Simulation summary

* α-quartz O2Si (No. 154), Ge_Si-C_Si pair, charge -1, spin 1/2, about C1 symmetry, nucleus: O with 1 Si at 1.60 Å and 1 Ge at 1.90 Å, 1.9 Å from the atom with the most spin: r²SCAN on HSE06 geometries (remark: this charge is never the stable one; in a test radical the isotropic part was over 25% off the all-electron value) isotropic ¹⁷O hyperfine coupling a -121 MHz, axial ¹⁷O hyperfine coupling b (A∥ = a + 2b) -30.7 MHz
* HfO4Zr (No. 7), Fe_Hf, polar orthorhombic phase, Hf and Zr in alternate (001) planes, charge 0, spin 3, about C1 symmetry, nucleus: O with 1 Fe at 2.08 Å, 2 Zr at 2.11 to 2.24 Å and 1 Hf at 2.23 Å, 2.08 Å from the atom with the most spin: DD-PBE0 on HSE06 geometries (remark: a lower, rearranged state exists) isotropic ¹⁷O hyperfine coupling a -8.23 MHz, axial ¹⁷O hyperfine coupling b (A∥ = a + 2b) -2.52 MHz, quadrupole coupling eQVzz/h of ¹⁷O -1.39 MHz, net spin on the atom (in its Voronoi cell) 0.106 electrons
* monoclinic HfO2 (P21/c), interstitial Co, charge +3, spin 1, about Ci symmetry, nucleus: O with 1 Co at 1.82 Å and 3 Hf at 2.18 to 2.24 Å, 1.82 Å from the atom with the most spin, mean of 2 alike: DFT-HSE06 isotropic ¹⁷O hyperfine coupling a -3.61 MHz, axial ¹⁷O hyperfine coupling b (A∥ = a + 2b) -4.98 MHz, quadrupole coupling eQVzz/h of ¹⁷O -4.74 MHz, field-gradient asymmetry η 0.06, net spin on the atom (in its Voronoi cell) 0.015 electrons, net s spin on the atom (in its PAW sphere) 0.001 electrons
* InGaZnO4 (P2/m), Hf on In's site next to a vacancy of Zn, Ga and Zn ordered in rows, charge 0, spin 1/2, on the In site with 6 O at a mean 2.19 Å, about C1 symmetry, nucleus: O with 1 Hf at 2.00 Å and 2 In at 2.11 Å, 3.06 Å from the atom with the most spin: DFT-HSE06 (remark: this charge is never the stable one) isotropic ¹⁷O hyperfine coupling a -6.48 MHz, axial ¹⁷O hyperfine coupling b (A∥ = a + 2b) -4.17 MHz, net spin on the atom (in its Voronoi cell) 0.022 electrons, net s spin on the atom (in its PAW sphere) 0.001 electrons, net p spin on the atom (in its PAW sphere) 0.020 electrons
* hexagonal La2O3 (No. 164), O_i-H_i pair, charge 0, spin 1/2, about Cs symmetry, nucleus: O with 1 O at 2.02 Å and 4 La at 2.32 to 2.54 Å, with the most spin: r²SCAN on HSE06 geometries (remark: this charge is never the stable one; in a test radical the isotropic part was over 25% off the all-electron value) isotropic ¹⁷O hyperfine coupling a -120 MHz, axial ¹⁷O hyperfine coupling b (A∥ = a + 2b) -78.1 MHz
* α-Al2O3 (No. 167), V_O-Si_Al pair, charge 0, spin 1/2, about C1 symmetry, nucleus: O with 4 Al at 1.84 to 2.04 Å, 4.18 Å from the atom with the most spin: r²SCAN on HSE06 geometries (remark: this charge is never the stable one; in a test radical the isotropic part was over 25% off the all-electron value) isotropic ¹⁷O hyperfine coupling a -60.2 MHz, axial ¹⁷O hyperfine coupling b (A∥ = a + 2b) -5.79 MHz
* bixbyite In2O3, Zn_In, charge +1, spin 1, on the In site with 6 O at a mean 2.19 Å, about C2 symmetry, nucleus: O with 4 In at 2.14 to 2.29 Å, 2.66 Å from the atom with the most spin, mean of 2 alike: PBEsol on HSE06 geometries (remark: a lower, rearranged state exists) isotropic ¹⁷O hyperfine coupling a -3.84 MHz, axial ¹⁷O hyperfine coupling b (A∥ = a + 2b) -11.7 MHz, quadrupole coupling eQVzz/h of ¹⁷O -1.62 MHz, net spin on the atom (in its Voronoi cell) 0.148 electrons
* MgO, V_Mg, charge +1, spin 3/2, about C2v symmetry, nucleus: O with 5 Mg at 2.01 to 2.05 Å, 3.07 Å from the atom with the most spin: PBEsol on HSE06 geometries (remark: HSE06, which gave the structure, may spread the hole too far) isotropic ¹⁷O hyperfine coupling a -1.22 MHz, axial ¹⁷O hyperfine coupling b (A∥ = a + 2b) 2.63 MHz, net spin on the atom (in its Voronoi cell) 0.102 electrons
* monoclinic O2Zr (No. 14), Cu_Zr, charge -2, spin 1/2, about C1 symmetry, nucleus: O with 4 Zr at 2.14 to 2.26 Å, 4.41 Å from the atom with the most spin: r²SCAN on HSE06 geometries (remark: in a test radical the isotropic part was over 25% off the all-electron value) isotropic ¹⁷O hyperfine coupling a -2.80 MHz, axial ¹⁷O hyperfine coupling b (A∥ = a + 2b) -1.20 MHz
* wurtzite ZnO (P63mc), Au on Zn's site, charge 0, spin 1/2, about Cs symmetry, nucleus: O with 3 Zn at 1.92 Å, 2.53 Å from the atom with the most spin: r²SCAN on HSE06 geometries (remark: in a test radical the isotropic part was over 25% off the all-electron value) isotropic ¹⁷O hyperfine coupling a -7.88 MHz, axial ¹⁷O hyperfine coupling b (A∥ = a + 2b) -4.80 MHz
* β-Ga2O3 (No. 12), Mn_Ga, charge 0, spin 2, on the Ga site with 6 O at a mean 2.00 Å, about C1 symmetry, nucleus: O with 3 Ga at 1.84 to 2.03 Å and 1 Mn at 2.21 Å, 2.21 Å from the atom with the most spin: r²SCAN on HSE06 geometries (remark: in a test radical the isotropic part was over 25% off the all-electron value) isotropic ¹⁷O hyperfine coupling a -14.1 MHz, axial ¹⁷O hyperfine coupling b (A∥ = a + 2b) -2.53 MHz
* cubic O3Y2 (No. 206), V_O, charge +1, spin 1/2, about C1 symmetry, nucleus: O with 4 Y at 2.17 to 2.35 Å, 6.23 Å from the atom with the most spin: DFT-HSE06 isotropic ¹⁷O hyperfine coupling a -7.99 MHz, axial ¹⁷O hyperfine coupling b (A∥ = a + 2b) -1.32 MHz, quadrupole coupling eQVzz/h of ¹⁷O -0.80 MHz, field-gradient asymmetry η 0.50, net spin on the atom (in its Voronoi cell) 0.009 electrons, net s spin on the atom (in its PAW sphere) 0.001 electrons